| formula | space group | system | theory | remark | result |
|---|---|---|---|---|---|
| low-density amorphous InGaZnO<sub>4</sub> (5.24 g/cm³) | - | O atom (neighbours Ga at 1.89 Å (which has 4 O), In at 2.12 Å (3 O), In at 2.15 Å (5 O); 3.39 Å from the defect) at an O vacancy (charge 0; the missing O was bonded to 2 In and 2 Zn; nearest metals In at 1.5 Å, Zn at 2.3 Å, In at 2.3 Å, Zn at 3.3 Å and Ga at 3.4 Å) | LAK on r2SCAN geometries | such values missed their lab check; a learned potential made the glass | ¹⁷O quadrupolar coupling constant C_Q 2.45 MHz; electric field gradient asymmetry parameter 0.34 |
| the reaction SiHF2* → SiHF* + F* on Si-terminated C49-TiSi2(021) (axes a < c < b) | - | - | r2SCAN+rVV10//rev-vdW-DF2 | not checked against measurements | surface reaction energy ΔE, each adsorbate in its own cell 0.07 eV |
| amorphous SiO<sub>2</sub> with a methylated surface, used as a model of SiOCH, having 2.8 Si-CH<sub>3</sub> and 1.4 OH per square nanometer | - | tris(acetylacetonato)ruthenium adsorbed on a full inhibitor layer of bis(dimethylamino)dimethylsilane (bound by SiMe2(NMe2)2 + H* → SiC4H12N* + C2H7N; 0.7 per nm²), lateral cell area: 1.45 nm² | transition-state theory on r2SCAN+rVV10 | not checked against measurements; crowded by its periodic images; one patch of a glass that a learned potential made; the slab may have a lower form; with estimated vibrations | Arrhenius E<sub>a</sub> for molecular desorption at 250 °C 0.93 eV; log10 of the desorption prefactor of the molecularly adsorbed species in s⁻¹ at 250 °C 19.3; log10 of the molecular desorption rate constant in s⁻¹ at 150 °C 8.1; log10 of the molecular desorption rate constant in s⁻¹ at 250 °C 10.3; log10 of the molecular desorption rate constant in s⁻¹ at 350 °C 11.7 |
| ordered In<sub>0.125</sub>Al<sub>0.875</sub>N | #8 | Ni substitutional on Al, alloy with ordered site occupancy, 2a crystallographic site with 4 adjacent nitrogen atoms, 1.91 Å away on average, μ<sub>i</sub> set to the energy per atom of each pure element | rev-vdW-DF2 with HSE06 band edges | not checked against measurements | formation energy with the Fermi level at midgap 5.18 eV; stable charge state q at midgap E<sub>F</sub> 0.00 e |
| transition state in the aqueous cleavage of the Sn-O bond of Sn(OH)3-OZn(OH)(H2O)2 (a cluster model of an oxide of In, Ga, Zn or Sn, such as IGZO or ITO) by OH⁻ | - | 3 further explicit waters, etchant at 1 mol/L, hydrolysis; at this point: Sn-O breaks | ωB97M-V/SMD//B3LYP-D4 | - | WBI of the Sn–O bond to the leaving group 0.07; IAO partial charge of the central Sn 1.93 e; IAO charge q(O) of the leaving atom -1.11 e |
| amorphous In-Zn-O with In:Zn = 5:1 | - | O atom (neighbours Zn at 1.96 Å (which has 4 O), In at 2.14 Å (5 O), In at 2.20 Å (5 O), In at 2.30 Å (4 O); 4.06 Å from the defect) at an O vacancy (charge +1; the missing O was bonded to 3 In; nearest metals In at 2.3 Å, In at 2.4 Å, In at 2.8 Å, In at 3.0 Å and In at 3.2 Å) | DFT (r2SCAN) | a learned potential made the glass; it may ionize in a larger cell; this form is never the stable one in HSE06 | local s spin magnetization inside the PAW sphere 0.007 electrons; n<sub>p</sub>↑ − n<sub>p</sub>↓ within the atomic PAW sphere 0.036 electrons |
| gas-phase dissociation SnH2(PMe3)⁺ → SnH(PMe3) + H⁺ | - | - | ωB97M-V//ωB97X-D3(BJ) | not checked against measurements | ΔE<sub>diss</sub>(0 K) 9.39 eV |
| Mo((CH<sub>3</sub>)<sub>3</sub>CN)2Cl<sub>2</sub>/HCOOH thermal ALD process for Mo on Mo(110) | - | doses: 10 Pa for 2 s then 100 Pa for 10 s, with 5 s purges | a mean-field microkinetic model on rev-vdW-DF2 (worse than guessing on published processes) | this model missed its lab check; the model has no sink for the precursor's carbon, so any that stays limits growth; saturation is unsure, as dense layers rebuild the surface; no growth of Mo; that may be false, as this functional puts deposition too far uphill | net growth per cycle (GPC) of Mo at 400 °C 0.00 atoms/nm² |
| CH<sub>2</sub>NH* → CHNH* + H* on Ru(10-15) | - | - | harmonic transition-state theory on optB88-vdW//rev-vdW-DF2 | the same calculation in rev-vdW-DF2 missed its lab check on barriers | log₁₀ of the forward rate constant k<sub>f</sub> (s⁻¹) at 200 °C 8.7; log₁₀ of the forward rate constant k<sub>f</sub> (s⁻¹) at 300 °C 9.3; log₁₀ of the forward rate constant k<sub>f</sub> (s⁻¹) at 400 °C 9.8; log10 of the backward rate constant in site⁻¹ s⁻¹ at 300 °C and unit coverages 5.6; reactive sticking coefficient at 300 °C (log10) 0.0 |
| α-Al<sub>2</sub>O<sub>3</sub> | - | Fe in an interstitial position, q = +2, defect density 1×10²⁰ cm⁻³, without phonon-carrier scattering | HSE06 (partly with r2SCAN force constants) + T-matrix and Boltzmann transport | the same calculation in r2SCAN missed its lab check on dopants that give free carriers; the defect's scattering is probably a little low | 300 K lattice thermal conductivity k<sub>⊥c</sub> 29.3 W/(m K); κ<sub>ph</sub>(300 K) along c 30.6 W/(m K) |
| SiBrI<sub>2</sub>(ads) on Mo<sub>3</sub>Si(110) with Si termination | - | - | optB88-vdW//rev-vdW-DF2 | the same calculation in rev-vdW-DF2 missed its lab check | formation energy relative to HBr(g), SiH<sub>4</sub>(g), HI(g) and H<sub>2</sub>(g) -4.40 eV |
| bare Ir(111) surface | - | O atom (bonded to S) of intact adsorbed SO2, surface coverage 0.98 nm⁻² | r2SCAN+rVV10 | - | r(O-S) 1.44 angstrom; Δz above the uppermost heavy atom of the adsorbate-free surface 3.1 angstrom |